Computed values

| Formula | Symmetry | Case | Theory | Result | lab value |
|---|---|---|---|---|---|
| S3 Se1 Te2 Zr3 | Cm, monoclinic | +1.5% biaxial strain in the (001) plane | r²SCAN+D3(BJ) | a-axis lattice constant 6.487 Å; unit cell dimension b 11.22 Å; c lattice constant 6.917 Å; crystal density 4.818 g/cc; average distance from each atom to its closest neighbor 2.668 Å; shortest Zr–neighbor distance in the first coordination shell 2.566 Å | - |
| Ag1 Pd2 Sr2 | C2/m, monoclinic | - | r²SCAN | a-axis lattice constant 7.462 Å; unit cell dimension b 9.011 Å; c lattice constant 4.630 Å; crystal density 6.742 g/cc; average distance from each atom to its closest neighbor 2.910 Å; mean separation ⟨d⟩ between strontium and its 15 closest neighbors 3.477 Å | - |
| WO3 | Pbcm | - | HSE | a-axis lattice constant 3.906 Å; unit cell dimension b 7.657 Å; c lattice constant 7.423 Å; crystal density 6.936 g/cc; average distance from each atom to its closest neighbor 1.786 Å; mean separation ⟨d⟩ between tungsten and its 6 closest neighbors 1.924 Å | WO3 (P21/c): density = 7.27 g/cm³ |
| Ge1 Na1 P1 | P3m1, trigonal | - | r²SCAN | a-axis lattice constant 3.635 Å; c lattice constant 5.672 Å; crystal density 3.239 g/cc; average distance from each atom to its closest neighbor 2.592 Å | - |
| As1 Nb1 P1 Ta1 | Pmm2, orthorhombic | - | r²SCAN | a-axis lattice constant 3.385 Å; unit cell dimension b 3.394 Å; c lattice constant 11.60 Å; crystal density 9.467 g/cc; average distance from each atom to its closest neighbor 2.563 Å | - |
| Ca1 Se3 Sn2 | Immm, orthorhombic | - | r²SCAN | a-axis lattice constant 4.249 Å; unit cell dimension b 5.998 Å; c lattice constant 12.80 Å; crystal density 5.234 g/cc; average distance from each atom to its closest neighbor 2.988 Å; mean separation ⟨d⟩ between calcium and its 6 closest neighbors 2.984 Å | - |
| Cs3 Cu2 P2 Rb1 | Pm, monoclinic | - | r²SCAN | a-axis lattice constant 6.342 Å; unit cell dimension b 6.233 Å; c lattice constant 6.980 Å; crystal density 4.345 g/cc; average distance from each atom to its closest neighbor 2.893 Å; angle between the a and c axes of the conventional cell 111.2 degrees | - |
| Hg1 S2 Zn1 | P3m1, trigonal | - | HSE | a-axis lattice constant 3.995 Å; c lattice constant 13.24 Å; crystal density 5.991 g/cc; average distance from each atom to its closest neighbor 2.421 Å | - |
| Pb4SSe2Te | R3m | at 1.5 GPa | HSE | a-axis lattice constant 4.345 Å; c lattice constant 42.59 Å; crystal density 8.200 g/cc; average distance from each atom to its closest neighbor 3.046 Å; shortest S–neighbor distance in the first coordination shell 2.984 Å; maximum distance from S to its first-shell neighbors 2.988 Å | - |
| Ni2Ag3 | R-3m | - | r²SCAN | a-axis lattice constant 2.760 Å; c lattice constant 33.39 Å; crystal density 9.974 g/cc; average distance from each atom to its closest neighbor 2.687 Å | - |
| As2 Pd2 Sr1 | Fmmm, orthorhombic | - | GGA-PBEsol | a-axis lattice constant 6.155 Å; unit cell dimension b 6.169 Å; c lattice constant 10.23 Å; crystal density 7.698 g/cc; average distance from each atom to its closest neighbor 2.690 Å; mean separation ⟨d⟩ between strontium and its 16 closest neighbors 3.347 Å | - |
| platinum | - | - | GGA-PBEsol | a-axis lattice constant 3.916 Å; crystal density 21.57 g/cc; average distance from each atom to its closest neighbor 2.769 Å; mean separation ⟨d⟩ between platinum and its 12 closest neighbors 2.769 Å | a = 3.91 Å (fcc, X-ray diffraction), density = 21450 kg/m³ (cubic, 293 K) |